Calculated properties

Within hybrid DFT (HSE06), WMoSe2Te2 [P-6m2] (-2.25% biaxial strain in the (0001) plane) is found to have a calculated lowest direct bandgap of 1.212 eV.
La₃Sb₅O₁₂ [I-43m] was studied in r2SCAN0, where its calculated lowest direct bandgap equals 5.204 eV.